{"formula": "freestanding Hf0.5Zr0.5O2 membrane with (112) faces and 8 cation layers, derived from the tetragonal P42/nmc polymorph", "case": "1 NH3 adsorbed on each side of the slab per 37 Å² cell, Hf and Zr on alternating planes, indexed to a 3.6 × 3.6 × 5.2 Å bulk cell", "xc": "r2SCAN+rVV10", "remark": "not checked against measurements; it may have no barrier to the lower form; sensitive to the arrangement of H; only metastable", "size of the vacuum-level shift from one face to the other [eV]": 0.13}
{"formula": "a free-standing (100) film of 8 cation layers cut from tetragonal (P42/nmc) ZrO2", "case": "indexed on a 3.6 × 3.6 × 5.2 Å cell, with 1 NH3 taken up on each face per 37 Å² cell", "xc": "r2SCAN on r2SCAN+rVV10 geometries", "remark": "not checked against measurements; it may have no barrier to the lower form; sensitive to the arrangement of H; only metastable", "size of the vacuum-level shift from one face to the other [eV]": 0.01}